Simulation summary

crystal	symmetry	case	method	remark	result
gas-phase DEA pathway of SiH(OSiH$_3$) with SiH⁻ as the ionic fragment and SiH$_3$O as the neutral fragment	-	-	CCSD(T)//ωB97X-D3(BJ)	not checked against measurements	thermochemical threshold at 0 K 4.09 eV
holes self-trapped as a peroxide in the +2 charge state in amorphous indium zinc oxide (In:Zn atomic ratio 1:3)	-	average over sites at the VBM	r2SCAN meta-GGA	a learned potential made the glass; not checked against measurements, and a related check on crystals missed	transition level ε(0/2+) measured down from the CBM 1.08 eV; transition level ε(0/2+) measured from the VBM -0.14 eV
free-standing (100) slab of antipolar orthorhombic (Pbca) ZrO$_2$ with 6 cation layers	-	indices based on a 10.1 × 5.3 × 5.1 Å unit cell, +1.5% in-plane biaxial strain, no adsorbates	r2SCAN+rVV10	not checked against measurements; the k-mesh can miss a band edge	ionisation potential averaged over the two faces 7.40 eV; mean electron affinity of the two faces 3.47 eV; calculated bandgap (counting any surface states) 3.9 eV
an isolated pair of neutral Ge and Sn atoms	-	lowest electronic state found, classical scattering by the repulsive part of the potential, by centre-of-mass energy	scalar-relativistic r2SCAN	not checked against measurements	transport cross section at 100 eV 4.49 Å²; transport cross section at 300 eV 2.91 Å²; transport cross section at 1000 eV 1.64 Å²; transport cross section at 3000 eV 0.856 Å²
a-Al$_2$O$_3$ with an OH site density of 7.2 sites/nm²	-	reaction SiMe2(nOct)(NMe2) → SiMe2(nOct)* + NMe2* (SiMe2(nOct)(NMe2) = (dimethylamino)dimethyl(octyl)silane), 2.22 nm² periodic slab model	r2SCAN+rVV10	this method missed its lab check on barriers; a lower path may exist; one patch of a glass that a learned potential made; the slab has a lower form	apparent barrier (transition state vs. separated reactants) 0.48 eV
amorphous Ga-Zn oxide (Ga:Zn = 5:1)	-	Ga atom (neighbours O at 1.84, 1.86, 1.87 and 1.89 Å; nearest metal Ga at 3.00 Å; 4.53 Å from the defect) at an O vacancy holding one H (charge 0; as H on metal; the missing O was bonded to 3 Ga; nearest metals Ga at 1.7 Å, Ga at 2.2 Å, Ga at 2.4 Å, Ga at 3.1 Å and Zn at 3.5 Å)	r2SCAN meta-GGA	not checked against measurements; a learned potential made the glass; this method's Ga and In couplings were 30 to 70% too small in two measured radicals; the isotropic part lacks core polarization; this form is never the stable one in HSE06	Fermi contact term of the ⁶⁹Ga nucleus 97.0 MHz; smallest-magnitude principal component of the ⁶⁹Ga HFC tensor 94.0 MHz; ⁶⁹Ga hyperfine tensor eigenvalue of second-largest magnitude 94.0 MHz; largest-magnitude principal component of the gallium-69 hyperfine interaction 104 MHz
amorphous In-Ga mixed oxide with a molar In-to-Ga ratio of 3:1	-	Ga atom (bonded to 5 O at 1.92 to 2.04 Å), defect-free, melt-quenched sample 1	r2SCAN meta-GGA	such values missed their lab check; a learned potential made the glass	⁷¹Ga NMR quadrupolar coupling parameter C_Q 15.9 MHz; asymmetry η$_Q$ of the quadrupole coupling tensor 0.07
amorphous In-Zn mixed oxide with a molar In-to-Zn ratio of 2:1	-	O atom (bonded to 3 In and 1 Zn; 3.71 Å from the defect) at interstitial H (charge +1; as a hydroxyl; nearest metals In at 2.6 Å, Zn at 2.6 Å, In at 2.7 Å, In at 3.1 Å and In at 3.2 Å)	LAK on r2SCAN geometries	such values missed their lab check; a learned potential made the glass; includes a lasting rearrangement of the glass	C_Q(¹⁷O) -3.15 MHz
aminated monoclinic HfO2(001), with 3.8 bridging NH2 and 3.8 bridging OH per nm²	-	etch step *Hf + *OH + HF(g) → *Hf-F + H2O(g) (HF turning OH into H2O), 1.06 nm² cell	transition-state theory on RPBE//r2SCAN+rVV10	not checked against measurements; the products lie above the transition state; the surface is metastable, as it has a lower form	log10 r (r in s⁻¹ per free site) from the gas phase at 1 Torr, 250 °C 0.6; log10 r (r in s⁻¹ per free site) from the gas phase at 1 Torr, 600 °C 1.1
gas-phase dissociative ionization e⁻ + TiEtCl → TiEt⁺ (rearranged) + Cl + 2 e⁻	-	-	r2SCAN-D4//ωB97X-D3(BJ)	not checked against measurements	thermochemical threshold at 0 K 11.16 eV
sinoite (Si$_2$N$_2$O)	-	vacant Si site, charge -1, spin 1/2, about C1 symmetry, nucleus: O with 2 Si at 1.63 to 1.81 Å, 3.05 Å from the atom with the most spin	HSE06 hybrid DFT	this charge is never the stable one	integrated p spin density inside the atomic PAW sphere 0.009 electrons
Pca2₁ Hf$_{0.5}$Zr$_{0.5}$O$_2$ with 6.25% Ce on the cation sites	-	(111) thin film, in-plane biaxial strain -1%, one Hf$_{15}$Zr$_{15}$Ce$_2$O$_{64}$ quasirandom supercell, homogeneous ferroelectric switching along the Pbcm path in which O²⁻ penetrates the cation planes	HSE06 on r2SCAN+rVV10 geometries	not checked against measurements	polarization reversal barrier 171.8 meV per formula unit
the reaction Ir(C2H4)2Cp(g) + 18 H2O(g) → Ir(s) + 9 CO2(g) + 49/2 H2(g)	-	-	optB88-vdW//rev-vdW-DF2	this method missed its lab check, putting depositions too far uphill	electronic energy of reaction 6.10 eV; Gibbs free energy change at 200 °C for gaseous reactants and products each at 1 bar -5.45 eV; Gibbs free energy change at 300 °C for gaseous reactants and products each at 1 bar -6.97 eV; Gibbs free energy change at 400 °C for gaseous reactants and products each at 1 bar -8.55 eV
dissociative attachment process e + SiCl$_2$Br$_2$ → Cl + SiClBr$_2$⁻ in the gas phase	-	-	r2SCAN-D4//ωB97X-D3(BJ)	not checked against measurements	thermochemical threshold at 0 K 1.57 eV
the 180° domain wall on (21-30) in wurtzite Al0.583Sc0.417N	-	an IDB* with a kink every 2½ cells, whose step moves those kinks, one random arrangement of 216 sites	r2SCAN on r2SCAN+rVV10 geometries	not checked against measurements	γ$_{DW}$ 194 mJ/m²
reaction Ni(EtCp)* → Ni* + (EtCp)* on Si-terminated NiSi2(111)	-	-	harmonic transition-state theory on r2SCAN+rVV10//rev-vdW-DF2	the same calculation in rev-vdW-DF2 missed its lab check on barriers	200 °C forward rate constant, log10(k/s⁻¹) 4.5; 300 °C forward rate constant, log10(k/s⁻¹) 6.0; 400 °C forward rate constant, log10(k/s⁻¹) 7.0; log10(k$_{rev}$/s⁻¹) at 300 °C, per site at unit coverages 8.6
(101) surface of α-cristobalite SiO$_2$ bearing 2.4 trimethylsiloxy and 2.4 OH groups per square nanometer	-	Xe atom (no bond to the surface) of reacted XeF2 (split into Xe (with no bond to the surface), F (on Si) and CH3F (with CH3 from the slab, with no bond to the surface)), θ = 0.61 nm⁻²	HSE06 ΔSCF on r2SCAN+rVV10 geometries	its lab check passed, but had no case like this; one of several forms of this termination; other products may be lower	E$_B$(Xe 3d5/2) (adsorbate-free surface E$_{vac}$ = 0, calibrated to one experimental line) 675.18 eV
a-TiO$_2$ with an OH site density of 4.1 sites/nm²	-	MoCl5 adsorbed on a full inhibitor layer of acetic acid (bound by AcOH + OH* → C2H3O2* + H2O; 4.1 per nm²), A = 1.46 nm², P = 10 Pa	transition-state theory on HSE06-D3(BJ)//r2SCAN+rVV10	not checked against measurements; one patch of a glass that a learned potential made; with estimated vibrations	log10 θ$_{mol}$,eq (fractional, non-reactive) at 400 °C -6.7
clean Mo(110) single-crystal surface	-	ordered monolayer of the thiol C6H6S (R-SH → RS* + ½ H2, R = phenyl)	BEEF-vdW on rev-vdW-DF2 geometries	not checked against measurements; a small difference, which magnifies errors	differential reaction energy per molecule from 3.58 to 4.09 molecules/nm² (negative = favorable) -2.8 eV; differential reaction energy per molecule from 4.09 to 4.77 molecules/nm² (negative = favorable) -2.1 eV
the reaction Ru(Me-amd)2* → Ru(CH3NC(CH3)NCH2)(Me-amd)* + H* on Ru(0001)	-	Me-amd: N,N'-dimethylacetamidinate	harmonic transition-state theory on RPBE//rev-vdW-DF2	-	200 °C forward rate constant, log10(k/s⁻¹) 8.3; 300 °C forward rate constant, log10(k/s⁻¹) 9.1; 400 °C forward rate constant, log10(k/s⁻¹) 9.7; log10(k$_{rev}$/s⁻¹) at 300 °C, per site at unit coverages 5.6
the aqueous conversion of [Co(C3H2O4)(OH)(H2O)3]⁻ (octahedral, quartet, ligand bound by 2 carboxyl O) to [Co(C3H2O4)(OH)(H2O)2]⁻ (trigonal bipyramidal, quartet, ligand bound by 2 carboxyl O)	-	balanced by liquid water; ligand, in any protonation state: malonate	PBE0-D3(BJ)/SMD//B3LYP-D4 with no outer waters	not checked against measurements	standard Gibbs energy change (ΔG°, 25 °C) -14.0 kJ/mol
monoclinic Ga$_2$O$_3$	-	substitutional Au impurity at the Ga site, 1×10²⁰ defects per cm³ on octahedral gallium sites, each of charge +2, ignoring scattering by free electrons and holes	PBEsol (partly with r2SCAN force constants) + T-matrix and Boltzmann transport	the same calculation in r2SCAN missed its lab check on dopants that give free carriers	⟨τ$_{ph}$-def⁻¹⟩ at 1.5 THz (mass difference only) 2.8 ns⁻¹; ⟨τ$_{ph}$-def⁻¹⟩ at 2 THz (mass difference only) 18 ns⁻¹; ⟨τ$_{ph}$-def⁻¹⟩ at 3 THz (mass difference only) 83 ns⁻¹; ⟨τ$_{ph}$-def⁻¹⟩ at 4 THz (mass difference only) 48 ns⁻¹; ⟨τ$_{ph}$-def⁻¹⟩ at 6 THz (mass difference only) 23 ns⁻¹
amorphous InGaZnO$_4$ (a-InGaZnO$_4$)	-	Ga atom (neighbours O at 1.83, 1.84 and 1.86 Å; H at 1.60 Å; nearest metal Zn at 2.87 Å; 1.6 Å from the defect) at an O vacancy holding one H (charge +1; as H on metal; the missing O was bonded to 1 In, 1 Ga and 1 Zn; nearest metals Ga at 1.7 Å, Zn at 2.1 Å, In at 2.3 Å, Zn at 2.8 Å and Zn at 3.0 Å)	r2SCAN meta-GGA	such values missed their lab check; a learned potential made the glass	⁷¹Ga NMR quadrupolar coupling parameter C_Q -10.5 MHz; asymmetry η$_Q$ of the quadrupole coupling tensor 0.82
uncovered (110) face of tungsten	-	surface W atom (bonded to 10 W, and to O and C of the adsorbate; 0.1 Å above the adsorbate-free surface's top heavy atom; one of 3 alike) beside reacted tricarbonyl(1,3-cyclohexadiene)ruthenium (split into C8H8O2Ru (on W) and CO (on W)), θ = 0.88 nm⁻²	r2SCAN ΔSCF on r2SCAN+rVV10 geometries	its lab check passed, but had no case like this; other products may be lower	W 4f7/2 BE (vs. E$_F$, one-point calibration to experiment) 31.62 eV; W 4f7/2 CLS relative to the substrate component 0.23 eV; initial-state component of the W 4f7/2 binding energy shift with respect to the substrate line 0.34 eV; final-state component of the W 4f7/2 CLS (referenced to the substrate line) -0.11 eV
a 5-layer stack of MoS2 in AbA BaB AbA BaB AbA stacking	-	sites lettered from the bottom, anions in capitals	r2SCAN+rVV10	not checked against measurements	VB edge position at Γ relative to E$_{vac}$ on the upper side -5.535 eV; share of the VBM partial charge density in layer 1 from the bottom 6 %; share of the VBM partial charge density in layer 2 from the bottom 26 %; share of the VBM partial charge density in layer 3 from the bottom 38 %; share of the VBM partial charge density in layer 4 from the bottom 26 %; share of the VBM partial charge density in layer 5 from the bottom 6 %
Hf-O bond-breaking reaction in aqueous etching of Hf silicate by the F⁻ ion (cluster model Hf(OH)$_3$-OSi(OH)$_3$)	-	3 added explicit waters, c(etchant) = 1 mol/L, via initial addition of the new group to the metal	PBE0-D3(BJ)/SMD//B3LYP-D4	this method missed its lab check; includes the metal's uptake of water; the metal may hold too few waters; forms with a further bridge, which can be much lower, were left out	ΔG of the product complex vs. separated reactants (25 °C) -37.0 kJ/mol
gas-phase dissociation Hf(iPr)Cl3⁻ → Hf(iPr)Cl2 + Cl⁻	-	-	ωB97M-V//ωB97X-D3(BJ)	not checked against measurements	0 K dissociation energy 2.69 eV
hexagonal gallium nitride GaN	P6$_3$mc	S substituting for N at an IDB*-type inversion domain boundary on (10-10), defect charge of +1	r2SCAN meta-GGA	not checked against measurements	segregation energy at the site closest to the fault plane (negative = bound) 0.036 eV; segregation energy at the lowest-energy site near the fault (negative = bound) -0.068 eV
CH$_3$I* -> CH$_3$* + I* on PtSi(011) with Si termination, in the b < a < c setting	-	-	RPBE//rev-vdW-DF2	-	forward barrier E$_a$,fwd, referenced to the adsorbed reactant 0.56 eV; E$_a$,app (from the gas-phase reactant) 0.58 eV
tetragonal (P42/nmc) phase of Hf$_{0.5}$Zr$_{0.5}$O$_2$ doped with In on 18.8% of cation sites, with 4.69% of the O sites vacant for charge compensation	-	zero stress, one Hf$_{13}$Zr$_{13}$In$_6$O$_{61}$ special quasirandom structure (SQS)	DFT-LDA	not checked against measurements; the tetragonal cell is distorted, and is tetragonal only on average; nearer to cubic than to tetragonal	one third of the trace of the optical dielectric tensor 5.26
CH$_3$CCHCCH$_2$ on the mixed cobalt/silicon-terminated CoSi (100) surface	-	-	rev-vdW-DF2	-	Bader charge on the adsorbate (net) -1.76 e; adsorption-induced work function shift Δφ for a surface area of 1.17 nm² per adsorbate -0.53 eV; upper end of the adsorbate's harmonic vibrational spectrum 2988 cm⁻¹
pair of neutral Y and Pt atoms in vacuum	-	state: lowest found, energy reference: free atoms	scalar-relativistic LDA	not checked against measurements; lacks spin-orbit coupling, which matters here	pair interaction energy at an interatomic distance of 1.8 Å -2.496 eV; pair interaction energy at an interatomic distance of 2 Å -5.962 eV